Within DFT-r2SCAN, a (110)-oriented surface of ScPt2In [P4/mmm] (12.1 Å thick film) is found to have a specific surface energy of 0.94 J m⁻².
Ti_{Ca}^× in CaPbTi2O6 [Amm2] (cell size N_atoms = 40) was studied in DFT-r2SCAN (remark: doubtful: the moment doesn't fit the electron count, so bands are partly filled on this k-mesh), where its M_tot per cell equals 1.333 μ_B and its maximum local spin moment equals 0.974 μ_B.
A (100)-oriented surface of TiNb4 [C2/m] (20.2 Å thick film) was studied in PET-MAD-S 1.6 (machine-learned potential), where its specific surface energy equals 2.56 J m⁻².
Co2NbGe2 [I4/mmm] was studied in DFT-r2SCAN, where its density of states within about 0.4 eV of the Fermi energy equals 0.632 states/eV per atom, its modulus of rigidity (Hill average) equals 80.82 GPa, its Young's modulus (Voigt–Reuss–Hill average) equals 212.9 GPa, its VRH Poisson's ratio equals 0.317, its longitudinal sound speed in the polycrystalline material equals 5.913 km s⁻¹ and its v_t (polycrystal) equals 3.059 km s⁻¹.
Te_{V} in 1T-VS2 (25% Te substitution) was studied in PBEsol+DMFT, where its maximum PM-phase persistent d-shell moment equals 0.953 μ_B and its largest instantaneous d-electron local moment equals 1.973 μ_B.
A (110)-oriented surface of ordered Mg0.5Hg0.5Se [I-42d] (6.4 Å thick film) was studied in SevenNet-0 (machine-learned potential), where its specific surface energy equals 0.30 J m⁻².
Within DFT (LDA), Sn_{S} in β-CuCNS [P6_3mc] (substituted fraction x = 1/8) is found to have a maximum local spin moment of 0.005 μ_B.
Ba4SnSi2Ge9 [Cm] was studied in DFT-HSE06, where its calculated band-gap energy equals 0.00 eV.